formula; symmetry; system; functional; remark; surface energy σ [J m-2]
WTi6O12; R-3, No. 148; (11-20) facet, 9.0-Å-thick slab; MACE-MPA-0 (machine-learned potential); -; 0.8
lanthanum diantimonide; P2_1/c, No. 14; (010) facet, 3.6-Å-thick slab; DFT-r2SCAN; doubtful: it includes the strain energy of another functional's geometry; 0.7
IrRb4O4; I4/m, No. 87; (100) facet, 4.1-Å-thick slab; MACE-MPA-0 (machine-learned potential); not the ground state; 0.3
Ni5Ga4Al; P4/mmm; (101) surface, 8.5 Å film; DFT (LDA); doubtful: it includes the strain energy of another functional's geometry; 2.4
Ti3NbHfC5; I4mm, No. 107; (110) facet, 8.8-Å-thick slab; DFT-r2SCAN; -; 1.7
Ga2Rh4La3; C2/m, No. 12; (010) facet, 8.4-Å-thick slab; DFT-HSE06; doubtful: it includes the strain energy of another functional's geometry; 1.2
Sn6Rh4La; I-42m, No. 121; (001) facet, 4.8-Å-thick slab; r²SCAN+SOC; doubtful: it includes the strain energy of another functional's geometry; 1.1
ordered Zr0.8Ti0.2In; P4/mmm, No. 123; (110) facet, 8.7-Å-thick slab; DFT-HSE06; doubtful: it includes the strain energy of another functional's geometry; 1.4
Cr7Mo6; R-3m, No. 166; (10-11) facet, 8.2-Å-thick slab; DFT-r2SCAN; -; 3.3
Cs2Li3I5; C2/m; (010) surface, 7.0 Å film; PET-OMat-S (machine-learned potential); -; 0.1
caesium tribromide; Pnma, No. 62; (010) facet, 13.1-Å-thick slab; DFT-HSE06; -; 0.1
ordered Hg0.5Zn0.5Te; Pna2_1, No. 33; (010) facet, 8.9-Å-thick slab; PET-MAD-S 1.6 (machine-learned potential); -; 0.2
Ga3ZnCo4; P4/mmm, No. 123; (110) facet, 6.0-Å-thick slab; DFT-HSE06; doubtful: it includes the strain energy of another functional's geometry; 0.5
SnCuRhMg; F-43m, No. 216; (110) facet, 8.9-Å-thick slab; DFT-HSE06; doubtful: it includes the strain energy of another functional's geometry; 1.0
cadmium silicon diphosphide; I-42d, No. 122; (110) facet, 14.0-Å-thick slab; r²SCAN+D4; doubtful: it includes the strain energy of another functional's geometry; 0.9
FeMnS3; P2_1/m, No. 11; (010) facet, 8.1-Å-thick slab; DFT-PBEsol; doubtful; 0.7
ordered Ga0.5Al0.5As0.25Sb0.75; Cm, No. 8; (010) facet, 4.3-Å-thick slab; DFT-PBEsol; -; 0.5
SnPb3Se4; P4/mmm, No. 123; (110) facet, 15.1-Å-thick slab; SCAN+rVV10; doubtful: it includes the strain energy of another functional's geometry; 0.3
ordered Ba0.5Sr0.5Au2; P6/mmm, No. 191; (11-20) facet, 9.5-Å-thick slab; DFT-r2SCAN; -; 0.8
Al8RhIr2; Immm, No. 71; (001) facet, 5.7-Å-thick slab; PET-OMat-S (machine-learned potential); -; 1.7
GaOsNbMg; F-43m, No. 216; (110) facet, 15.5-Å-thick slab; DFT-r2SCAN; -; 2.0
RuYSi; P4/nmm, No. 129; (100) facet, 6.2-Å-thick slab; DFT-HSE06; doubtful: it includes the strain energy of another functional's geometry; 1.9
GaCuPt2Sr; I-4m2, No. 119; (100) facet, 6.3-Å-thick slab; DFT-PBEsol; -; 1.1
FeSi2; P4/mmm; (001) surface, 15.3 Å film; optB88-vdW; doubtful: it includes the strain energy of another functional's geometry; 2.1
AgPt4; R-3m, No. 166; (0001) facet, 11.6-Å-thick slab; EAM (force field); -; 2.1
Gd2SCl4; C2/c, No. 15; (001) facet, 10.3-Å-thick slab; DFT-r2SCAN; -; 0.6
LaBa4O5; I4, No. 79; (100) facet, 4.3-Å-thick slab; HSEsol; doubtful: it includes the strain energy of another functional's geometry; 0.6
TaTi; P4/nmm, No. 129; (100) facet, 11.4-Å-thick slab; EAM (force field); -; 1.9
AgBGeO4; I-4, No. 82; (100) facet, 4.9-Å-thick slab; LAK; doubtful: it includes the strain energy of another functional's geometry; 0.6
RbCl2F; Cm, No. 8; (010) facet, 6.9-Å-thick slab; GAM; doubtful: it includes the strain energy of another functional's geometry; 0.1
Te; Pm-3m; (001) surface, 16.2 Å film; DFT (LDA); -; 0.3
Sr2In3Bi2; C2/m; (100) surface, 11.2 Å film; DFT (LDA); doubtful: it includes the strain energy of another functional's geometry; 0.6